r²SCAN predicts that La$_{4}$NiSi$_{5}$O$_{18}$ (Pm, #6) has a largest atomic magnetic moment of 1.19 μ_B and a μ_0M_s of 0.06 T.

LDA predicts that CoNi12Ge3 (P4/mmm) (remark: the magnetic order is undecided) has a largest atomic magnetic moment of 1.80 μ_B, a μ_0M_s of 0.32 T, an absolute value of the spin polarization at E$_{F}$ of 58 % and a magnetic energy difference ΔE = E$_{other}$ − E$_{FM}$ (lowest-energy other order) of 2 meV per magnetic atom.

r²SCAN gives TaCd$_{8}$Zn$_{7}$Si$_{16}$P$_{32}$ (I-4, #82) a largest atomic magnetic moment of 0.96 μ_B and a μ_0M_s of 0.03 T.

r²SCAN gives manganese iron arsenide (MnFeAs) (P-62m, #189) a largest atomic magnetic moment of 3.74 μ_B, a μ_0M_s of 0.00 T, an absolute value of the spin polarization at E$_{F}$ of 0.00 % and a magnetic energy difference ΔE = E$_{other}$ − E$_{FM}$ (lowest-energy other order) of -5 meV per magnetic atom. As measured, MnFeAs (Cu2Sb type, P4/nmm) has an ordered moment of 3.6 μB (for Mn, M(II) site, mainly Mn).

r²SCAN gives Sc17Ir6MoO36 (P1) (remark: the magnetic order is undecided) a largest atomic magnetic moment of 1.60 μ_B, a μ_0M_s of 0.05 T and a magnetic energy difference ΔE = E$_{other}$ − E$_{FM}$ (lowest-energy other order) of 0.0 meV per magnetic atom.

r²SCAN predicts that Ba2CuHgO4 (P4/mmm) has a largest atomic magnetic moment of 0.48 μ_B, a μ_0M_s of 0.00 T and a magnetic energy difference ΔE = E$_{other}$ − E$_{FM}$ (lowest-energy other order) of -52 meV per magnetic atom.

r2SCAN+U gives FeGa$_{2}$(PO$_{4}$)$_{3}$ (C2, #5) a largest atomic magnetic moment of 3.86 μ_B, a μ_0M_s of 0.00 T and a magnetic energy difference ΔE = E$_{other}$ − E$_{FM}$ (lowest-energy other order) of -4 meV per magnetic atom.

r²SCAN gives barium zirconium rhenium fluoride (Ba$_{2}$Zr$_{3}$ReF$_{20}$) (P1, #1) (remark: the magnetic order is undecided) a largest atomic magnetic moment of 1.42 μ_B, a μ_0M_s of 0.09 T and a magnetic energy difference ΔE = E$_{other}$ − E$_{FM}$ (lowest-energy other order) of 0.0 meV per magnetic atom.